First-principles data

Na2Ga2Sb2O7 [P-3]
functional: PBE
atomic volume: 16.4 Å3/atom